DFT results

[r²SCAN+rVV10] cubic cobalt aluminide (110)/hexagonal potassium phosphide (10-10): shortest distance across the interface = 2.95 Å, interfacial dipole shift = 2.95 eV
[r²SCAN+rVV10] Pm-3m TiRe(110) on P4/nmm LaSF(001): shortest distance across the interface = 2.37 Å, interfacial dipole shift = 0.212 eV